Calculated properties

crystal; space group; system; functional; remark; result
cubic yttria; -; Ni replacing Y, 6-fold O-coordinated Y site, mean distance 2.28 Å, total magnetic moment 2 μB for q = -1 and 1 μB for q = -2, metastable configuration for q = -2; HISS; "a lower electronic state was found; such values missed their lab check"; vertical photoionisation energy for electron release from charge state -2 2.95 eV
α-Al2O3; R-3c; Ta on Al's site, net spin 1 μB at charge -3 and 0 μB at charge -4, in a metastable form at charge -4; HISS; "one charge is never the lowest (negative U); such values missed their lab check"; "vertical photoionisation energy for electron release from charge state -4 1.84 eV; vertical PL energy, valence band hole captured by the defect at q = -4 7.61 eV"
β-gallium(III) oxide; #12; O-H pair (Oᵢ–Hᵢ), net magnetization 1 μB (q = +2), 0 μB (q = +1); DFT-r2SCAN; "the pair isn't bound at some charges; the host also self-traps holes; such energies were too low in their lab check"; vertical valence-band-to-defect transition energy, initial charge +2 1.60 eV
gallium(III) nitride (GaN); -; vacancy-P pair (Va_Ga–P_N), net magnetization 0 μB (q = -1), 1 μB (q = -2); DD-r2SCAN; "the same atoms are lower as another defect; a lower electronic state was found; such values missed their lab check"; "vertical photoionisation energy for electron release from charge state -2 1.95 eV; vertical PL energy, valence band hole captured by the defect at q = -2 1.74 eV"
HfO2; Pca21; In on Hf's site, net spin 1 μB at charge -2 and 0 μB at charge -3; HISS; "one charge is never the lowest (negative U); the same atoms are lower as another defect; such values missed their lab check"; "vertical photoionisation energy for electron release from charge state -3 2.57 eV; vertical PL energy, valence band hole captured by the defect at q = -3 4.40 eV"
monoclinic zirconium dioxide; -; Ni replacing Zr, net magnetization 2 μB (q = 0), 1 μB (q = -1); DD-r2SCAN; "the same atoms are lower as another defect; the host also self-traps holes; such values missed their lab check"; vertical valence-band-to-defect transition energy, initial charge 0 2.89 eV
diamond (carbon); -; substitutional S, net magnetization 0 μB (q = 0), 1 μB (q = -1); DFT-HSE06; such energies were too low in their lab check; "vertical photoionisation energy for electron release from charge state -1 0.31 eV; vertical PL energy, valence band hole captured by the defect at q = -1 4.99 eV"
aluminum nitride (AlN); -; vacancy-Si pair (Va_N–Si_Al), net magnetization 0 μB (q = -2), 1 μB (q = -3); DFT-HSE06; "one charge is never the lowest (negative U); such energies were too low in their lab check"; "vertical photoionisation energy for electron release from charge state -3 1.52 eV; vertical PL energy, valence band hole captured by the defect at q = -3 4.07 eV"
beta-Si3N4; P63/m; B on Si's site next to C on Si's site, net spin 1 μB at charge -2 and 0 μB at charge -3; HISS; "the pair isn't bound at some charges; such values missed their lab check"; "vertical photoionisation energy for electron release from charge state -3 4.18 eV; vertical PL energy, valence band hole captured by the defect at q = -3 2.44 eV"
bixbyite indium(III) oxide; #206; C replacing O, net magnetization 1 μB (q = +3), 0 μB (q = +2); DFT-r2SCAN; "it has rearranged away from the named sites; a lower state was found; one charge is never the lowest (negative U); such energies were too low in their lab check"; vertical photoionisation energy for electron release from charge state +2 1.64 eV
gallium(III) arsenide (GaAs); -; vacancy-Zn pair (Va_Ga–Zn_Ga), net magnetization 0 μB (q = -2), 1 μB (q = -3); DD-r2SCAN; "the same atoms are lower as another defect; the spin is unsure; a lower electronic state was found; the pair isn't bound at some charges; such values missed their lab check"; "vertical photoionisation energy for electron release from charge state -3 0.85 eV; vertical PL energy, valence band hole captured by the defect at q = -3 0.50 eV"
rutile titania; -; vacant Ti site, net magnetization 1 μB (q = -3), 0 μB (q = -4); DFT-r2SCAN; "one charge is never the lowest (negative U); one charge would lose its carrier to a band; depends on the cell's size; the host also self-traps holes; such energies were too low in their lab check"; vertical valence-band-to-defect transition energy, initial charge -3 0.85 eV
A-lanthana; -; C replacing La, total magnetic moment 1 μB for q = -2 and 2 μB for q = -3, metastable configuration at q = -3; DFT-r2SCAN; "it has rearranged away from the named sites; one charge is never the lowest (negative U); the same atoms are lower as another defect; such energies were too low in their lab check"; vertical photoionisation energy for electron release from charge state -3 0.98 eV
silicon (Si); -; F-C pair (Fᵢ–C_Si), net magnetization 0 μB (q = +1), 1 μB (q = 0); DFT-r2SCAN; "one charge is never the lowest (negative U); such energies were too low in their lab check"; "vertical photoionisation energy for electron release from charge state 0 0.26 eV; vertical PL energy, valence band hole captured by the defect at q = 0 0.51 eV"
alpha-quartz silicon dioxide; #154; Zr-Zr pair (Zr_Si–Zr_Si), total magnetic moment 0 μB for q = 0 and 1 μB for q = -1, metastable configuration at q = -1; DD-r2SCAN; "the same atoms are lower as another defect; the pair isn't bound at some charges; such values missed their lab check"; "vertical photoionisation energy for electron release from charge state -1 2.98 eV; vertical PL energy, valence band hole captured by the defect at q = -1 7.60 eV; vertical valence-band-to-defect transition energy, initial charge 0 10.57 eV"
HZO (HfZrO₄); #7; Sr replacing Hf, net magnetization 2 μB (q = +2), 1 μB (q = +1); DFT-r2SCAN; "the same atoms are lower as another defect; the host also self-traps holes; such energies were too low in their lab check"; vertical valence-band-to-defect transition energy, initial charge +2 1.06 eV